Computed values

Compound; Space group; Method; Remark; ΔH_mix relative to InTaO₄ (P2/c) and InNbO₄ (P2/c) [meV per atom]
monoclinic NbTaIn₂O₈; P2; r²SCAN+rVV10; doubtful: it includes the strain energy of another functional's geometry; -0.191